Task: estimate the transition-state theory on r2SCAN+rVV10 with PBEsol's prefactor result for a single Co adatom at an A step (with a square microfacet) of Pd(111) (remark: this method missed its lab check on barriers; the adatom is metastable, as it's lower once it enters or rearranges the surface; the slab's magnetism may be an artefact).
Answer: k_edge per path for hopping along the step foot (T = 25 °C) 16000 s⁻¹, k_edge per path for hopping along the step foot (T = 100 °C) 820000 s⁻¹, k_edge per path for hopping along the step foot (T = 250 °C) 7.4e+07 s⁻¹ and k_edge per path for hopping along the step foot (T = 400 °C) 8.9e+08 s⁻¹

Q: What does transition-state theory on RPBE with PBEsol's prefactor give for a single Pd adatom at a close-packed step of Rh(100) (remark: the same calculation in r2SCAN+rVV10 missed its lab check on barriers)?
A: The k_edge per path for hopping along the step foot (T = 25 °C) is 160000 s⁻¹, the k_edge per path for hopping along the step foot (T = 100 °C) is 4.9e+06 s⁻¹, the k_edge per path for hopping along the step foot (T = 250 °C) is 2.4e+08 s⁻¹ and the k_edge per path for hopping along the step foot (T = 400 °C) is 2.1e+09 s⁻¹.